a-ZrO2/a-SiO2 stack, Zr atom (bonded to 7 O at 2.03 to 2.23 Å; 6.2 Å into the amorphous ZrO2 from the interface) in a stack / HSE06 hybrid DFT (remark: one small model of the interface) / ground-state IAO charge of Zr 1.62 e